Simulation summary

Q: What does DFT-PBEsol give for Mn2RuGa in P4/mmm, tetragonal (remark: not the ground state)?
A: The V/N is 12.6 Å³ per atom.

Task: estimate the SevenNet-l3i5 (machine-learned potential) result for Mg2GaAl3O8 in R3m, rhombohedral (-2.4% biaxial strain in the (10-10) plane).
Answer: V/N 9.6 Å³ per atom

Q: What does MACE-MPA-0 (machine-learned potential) give for HgZnSi2O6 in P3m1, trigonal?
A: The V/N is 11.0 Å³ per atom.

Task: estimate the rVV10 result for CSe2 in Pa-3 (at 1 GPa).
Answer: V/N 26.7 Å³ per atom

Q: What does DFT-r2SCAN give for CoPt3Ni2Si3 in Imm2, orthorhombic?
A: The V/N is 13.4 Å³ per atom.

Q: What does SevenNet-l3i5+D3(BJ) (machine-learned potential) give for CBrN in Pmmn, orthorhombic?
A: The V/N is 21.3 Å³ per atom.

Task: estimate the DFT-r2SCAN result for Lu6TaO12 in R-3, rhombohedral.
Answer: V/N 12.8 Å³ per atom

Task: estimate the DFT-PBEsol result for SrTaNO2 in Pmc21, orthorhombic.
Answer: V/N 13.1 Å³ per atom

Task: estimate the MACE-MPA-0+D3(BJ) (machine-learned potential) result for Zn7S3Se4 in Imm2 (+0.5% biaxial strain in the (001) plane).
Answer: V/N 21.4 Å³ per atom

Q: What does DFT-PBEsol give for Co3AgSn3 in Cm?
A: The V/N is 16.5 Å³ per atom.

Q: What does PET-OMat-S (machine-learned potential) give for Ni7Mg in Fm-3m, cubic?
A: The V/N is 11.3 Å³ per atom.

Task: estimate the PET-OMat-S (machine-learned potential) result for AgCu2O4 in Imma, orthorhombic.
Answer: V/N 13.2 Å³ per atom

Q: What does DFT-r2SCAN give for Ta8Ru3Zn in P4/mmm, tetragonal?
A: The V/N is 16.5 Å³ per atom.

Task: estimate the DFT-PBEsol result for Mo7RhNi2 in P3m1, trigonal.
Answer: V/N 14.3 Å³ per atom

Q: What does PET-OMat-S (machine-learned potential) give for Cd2PbSiBi4 in I-42m, tetragonal?
A: The V/N is 38.2 Å³ per atom.

Task: estimate the DFT-r2SCAN result for InCu2Sn4 in R-3m, rhombohedral.
Answer: V/N 23.0 Å³ per atom

Q: What does DFT-PBEsol give for Ca2MgNi4Al3 in P-4m2, tetragonal (+1.6% uniaxial strain along [001])?
A: The V/N is 17.0 Å³ per atom.

Task: estimate the DFT-HSE06 result for digallium pentatelluride in I4/m, tetragonal (+3% uniaxial strain along [100]).
Answer: V/N 33.6 Å³ per atom

Task: estimate the DFT-r2SCAN result for TaMoIrRh in Pmmm, orthorhombic.
Answer: V/N 15.1 Å³ per atom

Q: What does DFT-PBEsol give for LaEuTi2O6 in P4/mmm, tetragonal?
A: The V/N is 11.8 Å³ per atom.

Task: estimate the MACE-MPA-0 (machine-learned potential) result for NaAg2InCl6 in R3, rhombohedral.
Answer: V/N 25.8 Å³ per atom

Task: estimate the optPBE-vdW result for PbCdSn4S6 in P2/m, monoclinic.
Answer: V/N 25.2 Å³ per atom

Task: estimate the optPBE-vdW result for C12H4F4At2O2 in P-1, triclinic.
Answer: V/N 14.5 Å³ per atom

Q: What does mBEEF give for Al3B5N5As3 in P3m1, trigonal?
A: The V/N is 11.0 Å³ per atom.